Computed values

Compound	System	Method	Remark	Result
isolated Mg⁰–Pd⁰ atom pair	zero of energy at infinitely separated atoms, lowest electronic state obtained	scalar-relativistic LDA	not checked against measurements	interaction energy (1.1 Å apart) 56.76 eV; interaction energy (1.2 Å apart) 34.86 eV; interaction energy (1.3 Å apart) 21.17 eV; interaction energy (1.4 Å apart) 12.57 eV; interaction energy (1.5 Å apart) 7.107 eV; interaction energy (1.6 Å apart) 3.589 eV
amorphous Ga2O3	O atom (bonded to 3 Ga; 2.84 Å from the defect) at interstitial H (charge -1; as a hydroxyl; nearest metals Ga at 2.2 Å, Ga at 2.7 Å, Ga at 3.0 Å, Ga at 3.2 Å and Ga at 3.3 Å)	r2SCAN	such values missed their lab check; a learned potential made the glass; metals trap two of the electrons, and in HSE06 such forms are almost never as stable as charge +1; includes a lasting rearrangement of the glass	quadrupole coupling C_Q of ¹⁷O 5.98 MHz; field-gradient asymmetry η 0.27
CH$_3$CN on Ir(111)	-	detailed balance with unit sticking on r2SCAN+rVV10//rev-vdW-DF2	the same calculation in rev-vdW-DF2 missed its lab check on binding energies	log10 of the desorption rate constant in s⁻¹ (200 °C) 0.6; log10 of the desorption rate constant in s⁻¹ (300 °C) 3.5; log10 of the desorption rate constant in s⁻¹ (400 °C) 5.5
β-Si$_3$N$_4$	Sb dopant on a Si site, M$_{tot}$ = 1 μ_B at q = 0, M$_{tot}$ = 0 μ_B at q = -1, metastable state at q = 0	r2SCAN	it has rearranged away from the named sites; one charge is never the lowest (negative U); this method missed its lab check	transition level above valence band (0/-1) 1.16 eV; transition level below conduction band (0/-1) 3.83 eV
gaseous SiHCl2I⁺	doublet, cation of: dichloroiodosilane	ωB97X-D3(BJ)	-	zero-point energy 0.359 eV; lowest harmonic wavenumber 57 cm-1; highest harmonic wavenumber 2369 cm-1
bare Ru(0001)	tetrakis(tert-butoxo)hafnium adsorbed, 1.57 nm² cell, gas at 10 Pa	transition-state theory on rev-vdW-DF2//r2SCAN+rVV10	this method missed its lab check on desorption	log10 of the equilibrium fractional coverage by the intact molecule, ignoring reactions (250 °C) 0.0
reaction MoCp(CO)2(NO)* → Mo(CO)2(NO)* + (Cp)* on Mo(110) precovered with 1.7 (Cp) per nm²	in-plane cell area 1.75 nm²	optB88-vdW//rev-vdW-DF2	the same calculation in rev-vdW-DF2 missed its lab check on clean surfaces' barriers; the barrier may be too high, as the path starts above the reactants' lowest state	energy of the transition state relative to the gas-phase reactant -3.25 eV
surface step Ti(C$_2$H$_5$)Cl$_3$* + H* → TiCl$_3$* + C$_2$H$_6$* on γ-TiAl(110) terminated by Al	-	r2SCAN+rVV10//rev-vdW-DF2	the same calculation in rev-vdW-DF2 missed its lab check; a much lower path may exist; the slab's lower magnetic state isn't used	activation barrier from the separately adsorbed reactants 1.40 eV
F interstitial in 3:1:1 (In:Ga:Zn) amorphous In-Ga-Zn oxide	site where it relaxes to a fluoride ion in the -1 charge state, d(F–In) = 2.23, 2.35, 2.52 Å, E$_F$ = E$_C$, μ_F = ½E(F$_2$)	DD-PBE0	a learned potential made the glass; not checked against measurements; one site in one model	formation energy (charge -1) -3.33 eV
wurtzite Al0.83Sc0.17N with Y on 2.08% of the cation sites	stress-free, one quasi-random Al39Sc8YN48 cell	HSE06	-	static permittivity perpendicular to c (at fixed strain) 8.67; static permittivity along c (at fixed strain) 10.94
4H-SiC(0001) that is otherwise covered with H	reaction SiHCl3(g) → SiHCl2* + Cl* (dissociative adsorption) at two neighbouring top atoms (bare Si and bare Si), A = 0.98 nm² per surface cell	r2SCAN+rVV10	-	length of the new Si-Si bond in the product 2.46 Å; length of the new Cl-Si bond in the product 2.07 Å
H-terminated Si(001)-(2×1)	reaction GeH2(g) + H* → GeH3* (insertion in a surface bond) at a surface Ge atom next to Si, A = 2.36 nm² per surface cell	ωB97M-V//r2SCAN+rVV10 with a CCSD(T) cluster correction	not checked against measurements	activation barrier (from the adsorbed state) 0.29 eV; transition-state energy (relative to the separated reactants) -0.60 eV; reverse barrier 1.63 eV
Σ9 (111)/(-1-15)[1-10] asymmetric tilt grain boundary in CsCl-type NiAl	-	PBEsol	not checked against measurements	grain boundary energy 0.993 J/m²
perovskite SrTiO$_3$ supercell of 4 formula units with 1 Ti replaced by Ga and 1 H added interstitially	minimum-energy configuration among those sampled, fully optimized, Pm symmetry, a ≤ b ≤ c in pseudocubic notation, monodomain, clamped-cell response at 0 K	LDA	the same calculation in r2SCAN+rVV10 missed its lab check; functionals disagree over twofold along one direction; the cell is polar, so this may be a frozen ferroelectric's response; omits the quantum motion that keeps real SrTiO3 non-polar	mean static permittivity 86.0; static permittivity along a 54.5; static permittivity along b 93.5; static permittivity along c 110
t-phase ZrO$_2$ (P42/nmc) with 6.25% Y (cation-site basis) and 1.56% compensating O vacancies (O-site basis)	on a (001) polar-phase template at 0% epitaxial strain, in its own energetically favored orientation, one Zr$_{30}$Y$_2$O$_{63}$ quasirandom configuration	r2SCAN+rVV10	not checked against measurements	mean optical permittivity 5.00
anatase TiO$_2$ supercell of 16 formula units with 1 Y substituting for Ti and 1 Cl for O	lowest-energy configuration found, zero stress, space group Pm, axes of the ideal anatase cell with a ≤ b	PBEsol on r2SCAN+rVV10 geometries	this method missed its lab check	optical permittivity along a 6.46; optical permittivity along b 6.42; optical permittivity along c 6.05